Calculated properties

[PBEsol with the coupling to phonons] SrGaGe (space group P3m1): Sommerfeld constant γ = 7.19 mJ/(mol K²)
[PBEsol with the coupling to phonons] L10 ZrHg (space group No. 123): Sommerfeld constant γ = 6.67 mJ/(mol K²)